{"compound": "SiO2(101) surface in the α-cristobalite phase with a silanol number of 4.9 OH/nm² (single silanols)", "system": "etch step (*NH)SiF(CH3)2 + HCl(g) → *NH2 + SiClF(CH3)2(g) (HCl breaking the last Si-N back bond), 1.63 nm² surface cell", "method": "transition-state theory on HSE06-D3(BJ)//r2SCAN+rVV10 with a CCSD(T) cluster correction", "remark": "r2SCAN+rVV10 missed its lab check on barriers; a higher saddle may lie on the way; the saddle covers only a later part of the step", "log₁₀ of the barrier-crossing rate (s⁻¹ per free site) from the gas phase at 25 °C and 1 Torr": -5.1, "log₁₀ of the barrier-crossing rate (s⁻¹ per free site) from the gas phase at 250 °C and 1 Torr": -2.1, "log₁₀ of the barrier-crossing rate (s⁻¹ per free site) from the gas phase at 600 °C and 1 Torr": -0.5, "log base 10 of the per-second reaction rate constant of the adsorbed species at 25 °C": -1.1, "log base 10 of the per-second reaction rate constant of the adsorbed species at 250 °C": 4.5, "log base 10 of the per-second reaction rate constant of the adsorbed species at 600 °C": 7.5}
{"compound": "otherwise H-covered Ge(001)-2×1", "system": "reaction PCl3(g) → PCl2* + Cl* (dissociative adsorption) at the two atoms of one dimer (bare Ge and bare Ge), 2.56 nm² cell", "method": "transition-state theory on RPBE//r2SCAN+rVV10", "remark": "r2SCAN+rVV10 missed its lab check on barriers; a higher saddle may lie on the way", "log10 r (r in s⁻¹ per free site), from the gas phase at 1 Torr and 300 °C": -3.6, "log10 r (r in s⁻¹ per free site), from the gas phase at 1 Torr and 400 °C": -2.9, "log10 r (r in s⁻¹ per free site), from the gas phase at 1 Torr and 500 °C": -2.3}